First-principles data

## Cd3SeS2 in Fdd2, F on S's site, site 8a at 0 0 0.63
r²SCAN+rVV10 with HSE06 band edges results
remark: further charges may be stable
ε(-1/+1) − E_v: 1.82 eV
E_c − ε(-1/+1): 0.07 eV